Q: What does GGA-PBEsol give for the (11-20) surface of MnFeNi (P3m1) (3.7 Å film) (remark: doubtful)?
A: The D(E) averaged from about 0.2 eV below to about 0.2 eV above E_F is 1.812 states/eV per atom.

Task: estimate the GGA-PBE result for the (010) surface of InSn (C2/m) (9.9 Å film) (remark: doubtful: the k-mesh, or the interpolation on it, may be too coarse).
Answer: D(E) averaged from about 0.2 eV below to about 0.2 eV above E_F 0.450 states/eV per atom

Q: What does GGA-PBEsol give for tetragonal AuPt (P4/mmm)?
A: The D(E) averaged from about 0.2 eV below to about 0.2 eV above E_F is 0.810 states/eV per atom and the average band velocity magnitude at E_F is 5.099 10⁵ m/s.

Q: What does GGA-PBEsol give for a (100) slab of orthorhombic Ru2CuAl (Pmn21) (6.5 Å slab)?
A: The D(E) averaged from about 0.2 eV below to about 0.2 eV above E_F is 0.849 states/eV per atom.

Q: What does GGA-PBE give for the (110) surface of L10 NiPd (P4/mmm) (9.6 Å film)?
A: The D(E) averaged from about 0.2 eV below to about 0.2 eV above E_F is 1.643 states/eV per atom, the spin polarisation near the Fermi level is -80.36 % and the largest atomic spin magnetic moment is 0.914 μB.

Q: What does r²SCAN give for the (11-20) surface of PtPdNi2Si2 (P3m1) (5.8 Å film)?
A: The D(E) averaged from about 0.2 eV below to about 0.2 eV above E_F is 0.494 states/eV per atom.

Q: What does GGA-PBEsol give for a (010) slab of orthorhombic TaW6 (Fmmm) (4.5 Å slab) (remark: doubtful)?
A: The D(E) averaged from about 0.2 eV below to about 0.2 eV above E_F is 1.051 states/eV per atom.

Task: estimate the optB88-vdW result for the (001) surface of bcc Fe (Im-3m) (5.6 Å film).
Answer: D(E) averaged from about 0.2 eV below to about 0.2 eV above E_F 1.556 states/eV per atom, spin polarisation near the Fermi level -49.65 % and largest atomic spin magnetic moment 2.814 μB

Task: estimate the GGA-PBEsol result for a (311) slab of Cu (9.7 Å slab).
Answer: D(E) averaged from about 0.2 eV below to about 0.2 eV above E_F 0.327 states/eV per atom

Task: estimate the GGA-PBE result for the (010) surface of Ag3Zn (C2/m) (8.5 Å film).
Answer: D(E) averaged from about 0.2 eV below to about 0.2 eV above E_F 0.318 states/eV per atom

Task: estimate the PBEsol+SOC result for a (11-20) slab of hexagonal PtAg (P-6m2) (8.4 Å slab).
Answer: D(E) averaged from about 0.2 eV below to about 0.2 eV above E_F 0.639 states/eV per atom

Task: estimate the GGA-PBEsol result for a (100)-cut slab of MgPb (≈11-Å-thick layer with the outermost Mg substituted by In, indices in the ordered crystal's lattice basis).
Answer: D(E) averaged from about 0.2 eV below to about 0.2 eV above E_F 0.427 states/eV per atom

Task: estimate the GGA-PBEsol result for orthorhombic TiGeSi (F222).
Answer: D(E) averaged from about 0.2 eV below to about 0.2 eV above E_F 0.375 states/eV per atom

Task: estimate the GGA-PBE result for a (111) slab of alpha′-Ag3In (7.3 Å slab) (remark: doubtful).
Answer: D(E) averaged from about 0.2 eV below to about 0.2 eV above E_F 0.454 states/eV per atom

Task: estimate the PW91 result for a (100) slab of tetragonal MoGeSi (I4mm) (11.4 Å slab).
Answer: D(E) averaged from about 0.2 eV below to about 0.2 eV above E_F 0.593 states/eV per atom

Task: estimate the GGA-PBEsol result for the (100) surface of CoNiSi2 (P21) (4.4 Å film).
Answer: D(E) averaged from about 0.2 eV below to about 0.2 eV above E_F 0.578 states/eV per atom

Task: estimate the optB86b-vdW result for a (010) film of CoFe (about 8 Å thick ({110} on the underlying cubic axes)).
Answer: D(E) averaged from about 0.2 eV below to about 0.2 eV above E_F 1.018 states/eV per atom, spin polarisation near the Fermi level -68.69 % and largest atomic spin magnetic moment 2.768 μB

Task: estimate the LDA result for a (100) slab of orthorhombic ordered NiGe0.5Si0.5 (Pmn21) (6.7 Å slab).
Answer: D(E) averaged from about 0.2 eV below to about 0.2 eV above E_F 0.435 states/eV per atom

Task: estimate the r²SCAN result for a (11-20) slab of hexagonal ordered Ta0.5Nb0.5C (P-6m2) (11.0 Å slab).
Answer: D(E) averaged from about 0.2 eV below to about 0.2 eV above E_F 0.278 states/eV per atom

Task: estimate the GGA-PBE result for tetragonal WAlBi (I4mm).
Answer: D(E) averaged from about 0.2 eV below to about 0.2 eV above E_F 0.319 states/eV per atom, average band velocity magnitude at E_F 4.047 10⁵ m/s, shear modulus (VRH average) 83.81 GPa, Hill Young's modulus E_H 204.3 GPa, C11 227.1 GPa and C12 95.35 GPa

Q: What does GGA-PBE give for the (001) surface of Mn2AlSb (P21) (9.9 Å film)?
A: The D(E) averaged from about 0.2 eV below to about 0.2 eV above E_F is 0.659 states/eV per atom, the spin polarisation near the Fermi level is -38.33 % and the largest atomic spin magnetic moment is 3.351 μB.

Q: What does GGA-PBEsol give for the (110) surface of MnFeNi2 (Pmmm) (6.0 Å film) (remark: not the ground state)?
A: The D(E) averaged from about 0.2 eV below to about 0.2 eV above E_F is 1.186 states/eV per atom, the spin polarisation near the Fermi level is -23.08 % and the largest atomic spin magnetic moment is 3.426 μB.

Task: estimate the GGA-PBE result for a (001) slab of orthorhombic TiB (Pnma) (9.0 Å slab).
Answer: D(E) averaged from about 0.2 eV below to about 0.2 eV above E_F 0.718 states/eV per atom

Task: estimate the GGA-PBE result for orthorhombic CoNi2Si6 (Immm).
Answer: D(E) averaged from about 0.2 eV below to about 0.2 eV above E_F 0.149 states/eV per atom